Relaxed structures from a DFT study of interstitial C near the interface of SiO2 on the polar faces of 4H-SiC (model 3)

They can include metastable forms and reference structures, such as a clean host or a free molecule. Learned potentials proposed many of the starting structures, and made any amorphous part.

A periodic cell (C92H8O62Si119, charge +2), relaxed in r2SCAN:
281
Lattice="11.0972 0 0 -0.4268 11.089 0 -0.2774 0.1456 26.3739" pbc="T T T"
C 4.126 4.497 0.596
C 3.276 7.484 0.581
C 0.04 0.053 0.733
C 8.033 0.788 0.657
C 5.031 1.525 0.686
C 1.961 2.184 0.738
C 10.131 3.012 0.715
C 7.136 3.764 0.665
C 1.157 5.221 0.733
C 6.314 6.708 0.747
C 5.509 9.645 0.663
C 9.3 5.966 0.783
C 0.334 8.172 0.778
C 8.51 8.985 0.808
C 2.416 10.41 0.827
Si 3.718 2.752 1.216
Si 2.868 5.739 1.249
Si 9.773 1.262 1.252
Si 6.74 2.027 1.29
Si 0.728 3.498 1.316
Si 8.85 4.241 1.302
Si 5.852 4.981 1.288
Si 8.031 7.204 1.323
Si 5.013 7.941 1.283
Si 4.19 10.883 1.262
Si -0.102 6.455 1.35
Si 2.03 8.657 1.356
Si 10.231 9.447 1.386
Si 7.174 10.185 1.351
Si 1.626 0.544 1.602
C 9.732 1.275 3.188
C 6.73 2.02 3.188
C 3.726 2.76 3.155
C 0.75 3.497 3.218
C 8.857 4.235 3.205
C 5.862 4.979 3.185
C 2.888 5.728 3.17
C -0.094 6.457 3.242
C 8.019 7.215 3.218
C 5.013 7.939 3.188
C 7.167 10.162 3.231
C 4.171 10.886 3.187
C 2.043 8.663 3.251
C 10.18 9.424 3.272
C 1.618 0.542 3.398
Si 6.303 0.297 3.827
Si 8.442 2.507 3.816
Si 5.44 3.254 3.8
Si 2.462 3.999 3.809
Si 10.568 4.734 3.841
Si 7.58 5.473 3.817
Si 4.587 6.213 3.813
Si 6.727 8.43 3.828
Si 3.747 9.167 3.841
Si 3.348 1.047 3.865
Si 0.314 1.791 3.885
Si 1.614 6.941 3.853
Si 9.729 7.694 3.858
Si 0.772 9.884 3.923
Si 8.883 10.652 3.851
C 6.305 0.293 5.732
C 8.441 2.509 5.728
C 5.447 3.253 5.713
C 2.466 3.996 5.728
C 10.575 4.735 5.748
C 7.582 5.472 5.727
C 4.592 6.212 5.723
C 6.727 8.424 5.734
C 3.746 9.17 5.749
C 3.336 1.044 5.763
C 0.325 1.785 5.776
C 1.617 6.946 5.758
C 9.724 7.69 5.76
C 0.769 9.898 5.805
C 8.874 10.645 5.754
Si 6.728 2.02 6.33
Si 8.867 4.239 6.337
Si 5.87 4.98 6.33
Si 8.012 7.196 6.348
Si 7.16 10.148 6.345
Si 1.618 0.55 6.38
Si 9.718 1.282 6.363
Si 3.747 2.771 6.353
Si 0.761 3.51 6.366
Si 2.893 5.716 6.359
Si -0.09 6.46 6.368
Si 5.02 7.932 6.352
Si 2.047 8.665 6.389
Si 10.152 9.412 6.384
Si 4.177 10.891 6.364
C 6.726 2.017 8.232
C 8.873 4.242 8.239
C 5.869 4.979 8.238
C 7.16 10.14 8.246
C 1.615 0.55 8.286
C 9.723 1.278 8.257
C 3.741 2.77 8.256
C 0.765 3.51 8.273
C 2.891 5.718 8.269
C -0.083 6.468 8.275
C 8.019 7.197 8.253
C 5.016 7.927 8.258
C 2.042 8.669 8.292
C 10.157 9.415 8.285
C 4.17 10.887 8.26
Si 8.012 0.779 8.842
Si 7.159 3.748 8.821
Si 11.002 0.051 8.899
Si 5.011 1.528 8.857
Si 2.042 2.277 8.898
Si 10.151 3.003 8.859
Si 4.162 4.488 8.878
Si 1.189 5.235 8.901
Si 9.31 5.971 8.86
Si 6.308 6.704 8.851
Si 3.311 7.434 8.909
Si 0.337 8.19 8.925
Si 8.454 8.923 8.877
Si 5.45 9.651 8.867
Si 2.464 10.396 8.899
C 8.007 0.769 10.732
C 7.162 3.747 10.716
C 5.001 1.526 10.762
C 2.039 2.285 10.821
C 10.148 2.993 10.768
C 4.156 4.487 10.81
C 1.185 5.238 10.817
C 9.324 5.973 10.773
C 6.319 6.702 10.758
C 3.303 7.428 10.832
C 8.47 8.928 10.797
C 5.449 9.64 10.766
C 2.46 10.401 10.804
C -0.524 11.145 10.819
C 0.342 8.201 10.861
Si 6.727 2.008 11.274
Si 8.878 4.238 11.293
Si 5.88 4.973 11.307
Si 8.04 7.202 11.336
Si 1.615 0.551 11.425
Si 9.691 1.268 11.378
Si 3.747 2.763 11.434
Si 0.746 3.519 11.409
Si 5.018 7.915 11.387
Si 7.158 10.136 11.364
Si 4.173 10.876 11.381
Si 2.874 5.707 11.481
Si -0.072 6.475 11.46
Si 2.055 8.694 11.484
Si 10.166 9.436 11.491
C 6.717 1.993 13.126
C 8.871 4.246 13.215
C 5.89 4.962 13.24
C 7.153 10.109 13.243
C 1.611 0.585 13.316
C 9.654 1.264 13.306
C 0.699 3.524 13.297
C 8.055 7.201 13.281
C 5.029 7.872 13.27
C 4.191 10.873 13.269
C 3.758 2.766 13.427
C -0.059 6.483 13.396
C 2.085 8.722 13.425
Si 7.597 5.482 13.529
C 2.872 5.676 13.456
C 10.171 9.464 13.465
Si 6.319 0.281 13.786
Si 0.266 1.792 13.843
Si 8.39 2.53 13.758
Si 5.526 3.226 13.823
Si 6.724 8.382 13.835
Si 3.352 0.997 13.921
Si 10.531 4.769 13.935
Si 4.616 6.16 13.928
Si 9.75 7.708 14.005
Si 3.852 9.156 13.976
Si 8.792 10.637 13.993
Si 2.371 3.923 14.055
Si 1.657 7.008 14.053
Si 0.818 9.993 14.072
C 7.429 2.918 15.334
O 6.429 0.404 15.401
O 0.063 1.883 15.447
O 3.423 0.841 15.542
O 10.143 4.803 15.54
O 4.843 5.927 15.532
H 9.644 7.654 15.481
O 6.709 8.226 15.455
O 4.242 9.135 15.6
O 8.482 10.683 15.622
C 6.3 3.323 15.696
O 2.044 3.627 15.677
O 1.776 7.232 15.679
O 1.015 10.246 15.71
Si 0.995 2.644 16.533
H 5.775 3.768 16.537
Si 5.564 8.734 16.505
Si 7.134 11.053 16.48
Si 2.4 0.16 16.611
Si 10.476 4.88 17.135
Si 4.653 6.079 17.137
Si 1.819 6.79 17.243
O 1.69 1.441 17.328
O 6.361 9.89 17.311
O 0.542 5.899 17.449
O 7.901 1.176 17.467
O -0.007 3.432 17.521
O 3.12 5.886 17.507
O 5.191 7.549 17.531
O 2.718 10.525 17.823
O 5.44 4.889 17.878
O 9.287 5.48 18.048
O 1.785 7.873 18.426
O 6.986 3.162 18.949
Si 7.578 1.655 18.971
Si 5.699 4.085 19.28
O 10.483 7.636 19.433
Si 2.564 10.52 19.448
Si 9.602 6.258 19.48
O 6.508 0.668 19.689
O 4.44 3.158 19.665
Si 0.875 8.224 19.745
O 8.972 1.63 19.782
O 1.129 9.834 19.843
O 3.814 9.6 19.926
O 8.152 6.662 20.033
O 3.043 0.93 20.067
O 5.994 5.181 20.412
O 10.415 5.15 20.354
O 5.844 7.838 20.501
Si 3.819 2.156 20.799
Si 6.758 6.549 20.833
Si 4.758 8.912 21.051
O 1.336 7.619 21.18
Si 6.266 0.576 21.312
Si 9.038 1.69 21.398
O 5.008 1.511 21.689
O 2.897 3.027 21.784
O 9.384 3.189 21.842
Si 10.341 4.485 21.832
O 5.579 10.131 21.752
O 10.119 0.656 21.989
O 7.589 1.221 21.98
O 2.762 5.683 22.092
O 3.794 8.11 22.054
Si 2.446 7.26 22.311
O 7.095 6.421 22.408
O 0.671 4.122 22.465
Si 2.273 4.241 22.646
O 9.632 5.585 22.756
O 8.745 9.631 23.248
Si 8.259 6.009 23.447
Si 9.505 11.054 23.433
O 2 7.589 23.869
O -0.121 11.022 24.098
O 2.698 4.188 24.222
O 8.68 7.28 24.332
Si 8.064 8.743 24.419
O 9.032 0.832 24.451
O 7.784 4.904 24.495
O 6.457 8.614 24.517
O 5.282 4.138 24.596
O 7.137 2.426 24.652
O 4.078 6.407 24.748
O 3.959 9.11 24.676
O 5.961 11.1 24.651
Si 3.167 7.732 25.044
Si 3.92 4.825 25.101
Si 7.594 0.989 25.174
Si 6.76 3.875 25.183
Si 5.387 9.671 25.177
Si 0.828 0.392 25.546
O 1.369 1.965 25.693
O 8.542 9.452 25.786
O 1.748 10.543 25.777
H 4.761 1.654 25.96
H 9.887 3.183 25.989
H 0.827 5.362 26.007
H 6.053 6.853 26.026
H 9.06 6.128 26.068
H 0.058 8.327 26.054

A periodic cell (C92H8O62Si119, charge +3, net moment 1 μB), relaxed in r2SCAN:
281
Lattice="11.0972 0 0 -0.4268 11.089 0 -0.2774 0.1456 26.3739" pbc="T T T"
C 4.124 4.502 0.585
C 3.272 7.497 0.573
C 0.025 0.043 0.731
C 8.026 0.785 0.655
C 5.031 1.529 0.677
C 1.975 2.149 0.706
C 10.13 3.001 0.713
C 7.136 3.765 0.656
C 1.161 5.205 0.725
C 6.308 6.708 0.741
C 5.507 9.646 0.662
C 9.296 5.96 0.776
C 0.329 8.168 0.766
C 8.5 8.978 0.797
C 2.42 10.437 0.796
Si 3.731 2.766 1.218
Si 9.748 1.259 1.265
Si 6.74 2.032 1.289
Si 0.705 3.5 1.335
Si 8.84 4.241 1.306
Si 5.851 4.983 1.286
Si 2.868 5.742 1.252
Si 8.022 7.2 1.323
Si 5.012 7.943 1.285
Si 4.206 10.89 1.27
Si -0.113 6.447 1.352
Si 2.013 8.644 1.362
Si 10.209 9.43 1.392
Si 7.168 10.183 1.355
Si 1.579 0.53 1.626
C 3.718 2.757 3.146
C 9.725 1.268 3.188
C 6.724 2.018 3.184
C 0.748 3.487 3.215
C 8.853 4.23 3.203
C 5.857 4.976 3.181
C 2.883 5.728 3.165
C -0.098 6.453 3.236
C 8.013 7.21 3.214
C 5.007 7.937 3.186
C 2.036 8.67 3.241
C 7.161 10.157 3.23
C 4.166 10.886 3.184
C 10.171 9.418 3.269
C 1.608 0.537 3.403
Si 6.3 0.295 3.835
Si 8.432 2.504 3.824
Si 5.437 3.252 3.804
Si 2.46 3.998 3.815
Si 10.557 4.732 3.847
Si 7.572 5.47 3.823
Si 4.584 6.211 3.818
Si 6.72 8.426 3.836
Si 3.745 9.165 3.847
Si 3.345 1.045 3.869
Si 0.299 1.786 3.9
Si 1.608 6.937 3.856
Si 9.718 7.687 3.865
Si 0.758 9.875 3.936
Si 8.871 10.645 3.861
C 6.298 0.288 5.734
C 8.434 2.504 5.728
C 5.44 3.249 5.711
C 2.46 3.993 5.723
C 10.569 4.731 5.743
C 7.575 5.468 5.726
C 4.586 6.209 5.722
C 6.719 8.42 5.737
C 3.739 9.165 5.748
C 3.327 1.038 5.76
C 0.316 1.779 5.779
C 1.61 6.944 5.753
C 9.715 7.685 5.76
C 0.758 9.89 5.807
C 8.866 10.639 5.757
Si 6.721 2.015 6.337
Si 8.859 4.235 6.344
Si 5.864 4.976 6.337
Si 1.609 0.542 6.386
Si 9.707 1.275 6.373
Si 3.74 2.767 6.356
Si 0.754 3.507 6.369
Si 2.888 5.713 6.362
Si -0.098 6.457 6.375
Si 8.003 7.191 6.36
Si 5.014 7.927 6.362
Si 2.041 8.661 6.398
Si 10.139 9.404 6.397
Si 7.153 10.141 6.36
Si 4.17 10.886 6.37
C 6.719 2.013 8.234
C 8.867 4.239 8.238
C 5.863 4.975 8.239
C 1.603 0.539 8.282
C 9.711 1.27 8.259
C 3.732 2.764 8.253
C 0.755 3.506 8.263
C 2.884 5.714 8.264
C -0.092 6.464 8.274
C 8.009 7.191 8.258
C 5.01 7.92 8.264
C 2.036 8.663 8.292
C 10.142 9.406 8.292
C 7.153 10.132 8.258
C 4.162 10.88 8.262
Si 7.154 3.745 8.829
Si 8 0.773 8.854
Si 5.006 1.522 8.857
Si 2.027 2.268 8.885
Si 10.142 2.996 8.861
Si 4.156 4.485 8.878
Si 1.181 5.23 8.9
Si 9.3 5.968 8.872
Si 6.303 6.698 8.868
Si 3.304 7.429 8.917
Si 0.33 8.187 8.932
Si 8.441 8.909 8.907
Si 5.442 9.644 8.88
Si 2.456 10.389 8.905
Si 10.562 11.13 8.907
C 7.992 0.762 10.75
C 7.16 3.746 10.72
C 4.997 1.522 10.762
C 2.014 2.268 10.796
C 10.139 2.985 10.753
C 4.152 4.482 10.802
C 1.178 5.232 10.808
C 9.317 5.972 10.775
C 6.312 6.697 10.777
C 3.296 7.422 10.838
C 8.451 8.903 10.832
C 5.44 9.634 10.775
C 2.454 10.393 10.808
C 10.555 11.133 10.819
C 0.335 8.203 10.858
Si 6.721 2.015 11.276
Si 8.883 4.239 11.309
Si 5.882 4.973 11.321
Si 1.597 0.536 11.421
Si 9.682 1.267 11.383
Si 3.712 2.752 11.375
Si 0.732 3.512 11.394
Si 8.028 7.165 11.414
Si 5.011 7.909 11.404
Si 7.144 10.124 11.391
Si 4.166 10.87 11.389
Si 2.865 5.7 11.483
Si -0.079 6.477 11.452
Si 2.046 8.685 11.495
Si 10.15 9.425 11.505
C 6.714 2.02 13.174
C 8.898 4.25 13.176
C 1.592 0.569 13.307
C 9.64 1.261 13.304
C 0.699 3.512 13.273
C 5.88 4.951 13.255
C 5.024 7.868 13.284
C 7.132 10.111 13.273
C 4.186 10.875 13.277
C 3.7 2.744 13.376
C -0.06 6.493 13.362
C 8.032 7.139 13.354
C 2.079 8.713 13.44
C 2.863 5.667 13.457
C 10.153 9.455 13.476
Si 5.424 3.227 13.552
Si 6.304 0.301 13.813
Si 0.254 1.785 13.831
Si 8.401 2.55 13.768
Si 7.603 5.383 13.833
Si 3.326 0.978 13.909
Si 10.56 4.777 13.903
Si 4.604 6.156 13.934
Si 6.725 8.363 13.867
Si 2.348 3.921 14.045
Si 9.737 7.69 14.019
Si 3.847 9.153 13.984
Si 8.78 10.639 14.006
Si 1.64 6.995 14.06
Si 0.802 9.98 14.079
O 6.458 0.585 15.407
O 0.053 1.871 15.432
C 7.956 3.449 15.369
O 3.402 0.856 15.528
O 10.372 4.913 15.525
O 4.852 5.964 15.532
H 9.695 7.641 15.499
O 6.707 8.251 15.489
O 4.241 9.166 15.605
O 8.466 10.713 15.632
O 2.043 3.6 15.661
O 1.72 7.165 15.696
O 1.014 10.24 15.712
C 7.528 4.56 15.762
Si 0.98 2.631 16.522
Si 5.56 8.777 16.522
Si 7.13 11.137 16.481
Si 2.396 0.163 16.607
H 7.113 5.065 16.621
Si 10.548 4.9 17.141
Si 4.689 6.101 17.14
O 1.672 1.433 17.326
Si 1.843 6.777 17.274
O 6.326 9.979 17.29
O 7.918 1.268 17.45
O -0.043 3.406 17.5
O 3.167 5.908 17.532
O 5.208 7.583 17.543
O 0.64 5.824 17.623
O 5.527 4.929 17.846
O 2.739 10.544 17.811
O 9.325 5.538 17.992
O 1.799 7.916 18.404
Si 7.617 1.711 18.968
O 7.051 3.225 18.997
Si 5.731 4.124 19.252
Si 9.614 6.296 19.445
O 10.493 7.676 19.427
Si 2.586 10.55 19.434
O 4.471 3.187 19.616
O 6.547 0.713 19.674
Si 0.891 8.258 19.726
O 9.015 1.645 19.775
O 1.151 9.866 19.84
O 3.835 9.628 19.914
O 8.151 6.682 19.983
O 3.075 0.961 20.051
O 10.397 5.177 20.333
O 5.977 5.223 20.4
O 5.866 7.879 20.507
Si 3.856 2.195 20.76
Si 6.769 6.576 20.806
Si 4.776 8.951 21.044
O 1.355 7.641 21.16
Si 6.293 0.616 21.291
Si 9.069 1.709 21.387
O 5.044 1.564 21.663
O 5.593 10.176 21.743
O 2.935 3.067 21.751
O 9.421 3.202 21.844
Si 10.359 4.511 21.808
O 10.141 0.667 21.992
O 7.623 1.239 21.977
O 2.805 5.72 22.086
O 3.808 8.159 22.058
Si 2.466 7.293 22.286
O 0.701 4.161 22.423
O 7.128 6.439 22.381
Si 2.3 4.273 22.607
O 9.661 5.594 22.764
O 8.727 9.634 23.24
Si 8.276 6.016 23.427
Si 9.493 11.051 23.416
O 2.01 7.603 23.855
O -0.129 10.994 24.102
O 2.701 4.202 24.199
O 8.679 7.282 24.335
Si 8.054 8.74 24.409
O 9.049 0.827 24.464
O 7.786 4.915 24.48
O 6.447 8.614 24.518
O 5.286 4.136 24.593
O 7.154 2.432 24.651
O 3.947 9.132 24.687
O 5.963 11.107 24.653
O 4.091 6.418 24.753
Si 3.172 7.737 25.024
Si 3.922 4.831 25.079
Si 7.6 0.991 25.166
Si 6.769 3.884 25.167
Si 5.385 9.679 25.17
Si 0.776 0.379 25.546
O 1.4 1.947 25.712
O 8.534 9.45 25.781
O 1.774 10.622 25.793
H 4.764 1.656 25.951
H 9.881 3.175 25.987
H 0.828 5.342 26
H 6.049 6.855 26.02
H 0.043 8.318 26.042
H 9.05 6.122 26.06

A periodic cell (C92H8O62Si119, charge +2), relaxed in HSE06:
281
Lattice="11.0972 0 0 -0.4268 11.089 0 -0.2774 0.1456 26.3739" pbc="T T T"
C 4.118 4.497 0.614
C 3.274 7.486 0.594
C 8.031 0.791 0.679
C 5.028 1.528 0.708
C 10.128 3.016 0.737
C 7.132 3.767 0.683
C 5.506 9.648 0.686
C 0.038 0.058 0.756
C 1.956 2.185 0.754
C 1.153 5.223 0.753
C 9.295 5.97 0.802
C 6.31 6.712 0.769
C 0.332 8.175 0.799
C 8.51 8.984 0.822
C 2.411 10.414 0.838
Si 3.712 2.754 1.237
Si 9.771 1.266 1.274
Si 6.736 2.03 1.308
Si 0.726 3.5 1.339
Si 8.845 4.245 1.321
Si 5.845 4.983 1.303
Si 2.865 5.743 1.266
Si 8.027 7.208 1.347
Si 5.009 7.943 1.301
Si 4.186 10.886 1.281
Si -0.106 6.458 1.369
Si 2.029 8.66 1.372
Si 10.229 9.45 1.406
Si 7.173 10.186 1.368
Si 1.625 0.547 1.624
C 9.729 1.278 3.204
C 6.727 2.024 3.204
C 3.722 2.763 3.17
C 0.747 3.501 3.236
C 8.853 4.238 3.221
C 5.858 4.982 3.2
C 2.885 5.732 3.184
C 8.015 7.218 3.237
C 5.009 7.943 3.204
C 7.165 10.165 3.246
C 4.168 10.89 3.202
C -0.097 6.461 3.257
C 2.041 8.667 3.264
C 10.177 9.428 3.289
C 1.615 0.546 3.418
Si 6.3 0.3 3.839
Si 8.439 2.51 3.828
Si 5.436 3.258 3.811
Si 2.459 4.003 3.822
Si 7.575 5.477 3.829
Si 4.583 6.217 3.825
Si 6.722 8.434 3.841
Si 3.346 1.051 3.878
Si 0.311 1.795 3.899
Si 10.564 4.738 3.853
Si 1.611 6.945 3.864
Si 9.726 7.697 3.87
Si 3.743 9.171 3.853
Si 0.77 9.887 3.935
Si 8.88 10.655 3.864
C 6.302 0.297 5.741
C 8.438 2.513 5.737
C 5.443 3.258 5.721
C 2.464 4.002 5.736
C 7.578 5.476 5.736
C 4.588 6.217 5.731
C 6.723 8.428 5.744
C 3.334 1.048 5.772
C 0.322 1.79 5.787
C 10.572 4.741 5.756
C 1.613 6.951 5.766
C 9.721 7.695 5.769
C 3.742 9.175 5.757
C 0.766 9.901 5.814
C 8.871 10.65 5.764
Si 6.724 2.025 6.334
Si 8.864 4.244 6.34
Si 5.866 4.984 6.334
Si 7.157 10.151 6.35
Si 1.616 0.554 6.383
Si 9.716 1.287 6.367
Si 3.744 2.776 6.357
Si 0.758 3.516 6.37
Si 2.89 5.721 6.363
Si -0.094 6.466 6.374
Si 8.01 7.201 6.352
Si 5.015 7.937 6.356
Si 2.044 8.67 6.395
Si 10.148 9.415 6.389
Si 4.174 10.896 6.369
C 6.722 2.023 8.234
C 8.871 4.249 8.24
C 5.865 4.985 8.238
C 7.158 10.143 8.248
C 1.613 0.554 8.286
C 9.72 1.283 8.26
C 3.737 2.775 8.255
C 0.762 3.517 8.273
C 2.887 5.724 8.267
C -0.087 6.474 8.279
C 8.018 7.203 8.255
C 5.012 7.934 8.257
C 2.039 8.675 8.294
C 10.153 9.418 8.288
C 4.168 10.893 8.263
Si 8.008 0.783 8.835
Si 7.156 3.755 8.816
Si 6.305 6.713 8.845
Si 11.002 0.053 8.892
Si 5.007 1.535 8.855
Si 2.039 2.282 8.895
Si 10.148 3.011 8.852
Si 4.155 4.493 8.875
Si 1.186 5.242 8.899
Si 9.306 5.976 8.86
Si 3.308 7.439 8.908
Si 0.335 8.196 8.926
Si 8.45 8.927 8.881
Si 5.447 9.657 8.865
Si 2.463 10.401 8.898
C 8.003 0.775 10.722
C 7.159 3.757 10.709
C 6.316 6.714 10.741
C 4.997 1.535 10.759
C 2.035 2.289 10.809
C 10.145 3.002 10.761
C 4.147 4.492 10.793
C 1.182 5.246 10.809
C 9.322 5.979 10.777
C 3.3 7.434 10.827
C 8.466 8.93 10.801
C 5.447 9.649 10.76
C 2.461 10.406 10.802
C -0.521 11.144 10.809
C 0.341 8.209 10.858
Si 9.696 1.268 11.335
Si 6.72 2.017 11.252
Si 8.873 4.248 11.277
Si 5.868 4.99 11.286
Si 8.029 7.201 11.34
Si 1.617 0.557 11.414
Si 3.739 2.773 11.431
Si 0.746 3.527 11.395
Si 5.017 7.923 11.374
Si 7.153 10.142 11.358
Si 4.174 10.885 11.377
Si 2.872 5.713 11.473
Si -0.071 6.482 11.454
Si 2.055 8.699 11.481
Si 10.163 9.439 11.488
C 6.719 2.011 13.122
C 8.864 4.25 13.245
C 5.867 4.981 13.172
C 7.149 10.121 13.238
C 1.613 0.59 13.301
C 9.664 1.263 13.278
C 0.7 3.533 13.278
C 8.047 7.185 13.281
C 5.029 7.883 13.252
C 4.197 10.886 13.264
C 3.759 2.773 13.398
C 2.867 5.683 13.444
C -0.06 6.492 13.378
C 2.088 8.728 13.42
C 10.168 9.469 13.456
Si 8.393 2.519 13.556
Si 7.556 5.468 13.561
Si 6.323 0.305 13.786
Si 0.276 1.802 13.819
Si 5.52 3.26 13.818
Si 6.724 8.386 13.818
Si 3.354 1.01 13.908
Si 10.549 4.781 13.932
Si 4.616 6.169 13.905
Si 2.377 3.924 14.034
Si 1.655 7.012 14.048
Si 9.744 7.708 13.992
Si 3.859 9.166 13.961
Si 8.787 10.639 13.983
Si 0.82 9.999 14.061
O 6.469 0.536 15.384
O 0.06 1.884 15.417
C 6.371 3.452 15.433
O 6.732 8.242 15.432
O 3.42 0.84 15.524
O 10.221 4.857 15.54
O 4.863 5.954 15.498
H 9.642 7.659 15.466
O 2.041 3.617 15.648
O 4.267 9.149 15.576
O 8.481 10.716 15.603
O 1.743 7.22 15.676
O 1.02 10.25 15.694
C 7.283 3.763 16.168
Si 0.999 2.636 16.503
Si 5.587 8.744 16.479
Si 7.14 11.11 16.463
Si 2.404 0.16 16.596
H 7.961 4.065 16.934
Si 10.548 4.893 17.136
Si 4.715 6.069 17.111
Si 1.86 6.798 17.244
O 1.685 1.436 17.302
O 6.355 9.933 17.256
O 7.923 1.194 17.48
O -0.001 3.419 17.494
O 0.623 5.864 17.516
O 3.174 5.921 17.475
O 5.244 7.552 17.496
O 2.716 10.535 17.816
O 5.48 4.913 17.894
O 9.34 5.484 18.032
O 1.803 7.885 18.42
Si 7.589 1.651 18.986
O 7.009 3.16 19.008
Si 5.709 4.094 19.272
O 10.502 7.637 19.431
Si 2.571 10.53 19.441
Si 9.614 6.267 19.476
O 6.519 0.659 19.688
O 4.45 3.167 19.66
Si 0.894 8.23 19.741
O 8.986 1.602 19.79
O 1.14 9.839 19.837
O 3.818 9.608 19.922
O 8.15 6.671 19.985
O 3.05 0.939 20.058
O 6.008 5.179 20.42
O 10.393 5.163 20.374
O 5.85 7.84 20.497
Si 3.83 2.165 20.788
Si 6.769 6.551 20.812
Si 4.764 8.916 21.041
O 1.353 7.63 21.176
Si 6.27 0.576 21.305
Si 9.046 1.674 21.402
O 5.013 1.51 21.675
O 5.583 10.133 21.742
O 2.915 3.036 21.78
O 9.406 3.17 21.834
Si 10.345 4.475 21.841
O 10.116 0.641 22.011
O 7.591 1.221 21.976
O 3.803 8.116 22.047
O 2.765 5.691 22.098
Si 2.458 7.269 22.309
O 0.685 4.121 22.447
O 7.136 6.435 22.381
Si 2.283 4.245 22.64
O 9.638 5.542 22.8
O 8.767 9.622 23.28
Si 8.26 6.005 23.45
Si 9.507 11.052 23.458
O 2.021 7.595 23.87
O -0.12 11.043 24.124
O 2.697 4.191 24.219
O 8.682 7.273 24.336
Si 8.077 8.737 24.443
O 9.024 0.818 24.473
O 7.739 4.926 24.502
O 6.471 8.627 24.546
O 5.265 4.109 24.626
O 7.154 2.434 24.676
O 3.974 9.102 24.697
O 5.954 11.108 24.683
O 4.079 6.397 24.77
Si 3.911 4.816 25.114
Si 3.176 7.726 25.054
Si 7.592 0.992 25.196
Si 6.75 3.876 25.201
Si 5.393 9.674 25.201
Si 0.827 0.402 25.572
O 1.367 1.971 25.731
O 8.554 9.426 25.817
O 1.746 10.558 25.807
H 4.757 1.657 25.984
H 9.885 3.185 26.014
H 0.822 5.361 26.029
H 6.05 6.859 26.048
H 9.049 6.135 26.087
H 0.054 8.331 26.076
